r²SCAN+SOC gives CaLuSeS (R3m) an atomic volume of 22.2 Å^3/atom. r²SCAN+rVV10 predicts that CdPb2I6 (P-31m) (at 1.5 GPa) has an atomic volume of 37.7 Å^3/atom.